{"formula": "orthorhombic HRhS2", "sg": "Pmn21, orthorhombic", "case": "freestanding sheet, 3 ML", "xc": "r²SCAN+D3(BJ)", "calculated bandgap [eV]": 0.6}
{"formula": "tetragonal AlCu2Pt", "sg": "I-4m2, tetragonal", "case": "(100)-oriented surface, t_film = 5.6 Å", "xc": "HSE", "calculated bandgap [eV]": 0.0}
{"formula": "trigonal PdCs2TeO6", "sg": "P-3m1, trigonal", "case": "(11-20)-oriented surface, t_film = 12.8 Å", "xc": "vdW-DF2", "calculated bandgap [eV]": 1.8}
{"formula": "cubic RhMoZr2", "sg": "Fm-3m, cubic", "xc": "HSE", "calculated bandgap [eV]": 0.0}
{"formula": "orthorhombic Ga2Ni2Sr", "sg": "Fddd, orthorhombic", "case": "(001)-oriented surface, t_film = 9.4 Å", "xc": "HSE", "calculated bandgap [eV]": 0.0}
{"formula": "monoclinic Y3Te2S2", "sg": "C2/m, monoclinic", "case": "(001)-oriented surface, t_film = 21.5 Å", "xc": "r²SCAN+rVV10", "calculated bandgap [eV]": 0.0}
{"formula": "InGaPSb", "sg": "P3m1", "case": "(11-20) surface, 6.3 Å film", "xc": "GGA-PBEsol", "calculated bandgap [eV]": 0.2}
{"formula": "monoclinic Sn3Ti2S4Se6", "sg": "Cm, monoclinic", "case": "freestanding sheet, layer count 1", "xc": "HSE06+D3(BJ)", "calculated bandgap [eV]": 1.1}
{"formula": "orthorhombic In5PAs4", "sg": "Imm2, orthorhombic", "xc": "HSE", "calculated bandgap [eV]": 0.6}
{"formula": "Cu4Zn2Ge2S4Te3Se", "sg": "P1", "xc": "GGA-PBEsol", "remark": "doubtful: the gap is so narrow that the bands may be crossed or inverted", "calculated bandgap [eV]": 0.1}
{"formula": "La2O", "sg": "P4/mmm", "case": "(110) surface, 5.1 Å film", "xc": "HSE", "calculated bandgap [eV]": 0.0}
{"formula": "cubic SnAuSb", "sg": "F-43m, cubic", "xc": "HSE", "calculated bandgap [eV]": 0.0}
{"formula": "orthorhombic CoTiP", "sg": "Pnma, orthorhombic", "case": "(001)-oriented surface, t_film = 13.5 Å", "xc": "HISS", "calculated bandgap [eV]": 0.0}
{"formula": "Au3Sb2", "case": "(0001) surface slab, approx. thickness 8 Å, Ni instead of the outermost Au", "xc": "v2-sregTM", "calculated bandgap [eV]": 0.0}
{"formula": "monoclinic Pd3Au4Fe2", "sg": "C2/m, monoclinic", "xc": "r²SCAN", "calculated bandgap [eV]": 0.0}
{"formula": "trigonal Al2Mg2S2Se3", "sg": "P-3m1, trigonal", "xc": "HISS", "calculated bandgap [eV]": 2.8}